Calculated properties

We ran rev-vdW-DF2 on F adatom on Mo(110) and found that its ΔZPVE on adsorption is 0.04 eV, its Bader net charge Q_ads is -0.73 e, its work function change upon adsorption at one adsorbate per 1.12 nm² is 0.01 eV and its harmonic ν_max of the adsorbate is 361 cm⁻¹.